Calculated properties

Crystal & Symmetry & lab value & Method & Result \\
\hline
Tb4PtGa12 & Im-3m & - & r2SCAN & density ρ 8.80 g/cm3; signed distance to the hull of all other phases (positive above) -7 meV per atom; N(E_F) 0.19 per eV per atom \\
ZnZr8N4 & I4/m & - & PBEsol & density ρ 6.88 g/cm3; signed distance to the hull of all other phases (positive above) 72 meV per atom; N(E_F) 0.69 per eV per atom \\
wurtzite ZnSe & P63mc & density 5.266 g/cm³ (wurtzite); ZnSe (phase not stated): cohesive energy 125 kcal/mol (four-coordinate structure) & r2SCAN & density ρ 5.26 g/cm3; signed distance to the hull of all other phases (positive above) -523 meV per atom; crystal binding energy relative to isolated atoms 2.84 eV/atom \\
Ba3Pd2Zn3 & Cmcm & - & r2SCAN & density ρ 6.17 g/cm3; signed distance to the hull of all other phases (positive above) 22 meV per atom; crystal binding energy relative to isolated atoms 2.79 eV/atom; N(E_F) 0.56 per eV per atom \\
ZnCrP2O7 & P-1 & - & r2SCAN+U & density ρ 3.96 g/cm3; signed distance to the hull of all other phases (positive above) 28 meV per atom \\
BiZr4Te3 & P-6m2 & - & r2SCAN+D4 & density ρ 8.12 g/cm3; signed distance to the hull of all other phases (positive above) 94 meV per atom; N(E_F) 0.46 per eV per atom \\
garnet-type Sr3Y2Ge3O12 & - & - & r2SCAN & density ρ 5.01 g/cm3; signed distance to the hull of all other phases (positive above) -42 meV per atom; crystal binding energy relative to isolated atoms 5.87 eV/atom \\
Hf4ZrC4 & C2/m & - & r2SCAN & density ρ 11.21 g/cm3; signed distance to the hull of all other phases (positive above) 17 meV per atom; crystal binding energy relative to isolated atoms 7.88 eV/atom; N(E_F) 0.23 per eV per atom \\
GdBN2 & R-3c & density 7.06 g/cm³ (rhombohedral, X-ray density, X-ray diffraction) & r2SCAN+rVV10 & density ρ 7.16 g/cm3; signed distance to the hull of all other phases (positive above) -14 meV per atom; crystal binding energy relative to isolated atoms 6.68 eV/atom \\
La4Ge2Sb & I-42d & - & r2SCAN & density ρ 6.35 g/cm3; signed distance to the hull of all other phases (positive above) 8 meV per atom; crystal binding energy relative to isolated atoms 4.81 eV/atom; N(E_F) 0.84 per eV per atom \\
CoNiAl2 & P4/mmm & - & r2SCAN & density ρ 6.16 g/cm3; signed distance to the hull of all other phases (positive above) 6 meV per atom; crystal binding energy relative to isolated atoms 4.74 eV/atom; N(E_F) 0.33 per eV per atom \\
HgTl2O & R3m & - & vdW-DF-cx & density ρ 10.97 g/cm3; signed distance to the hull of all other phases (positive above) 15 meV per atom \\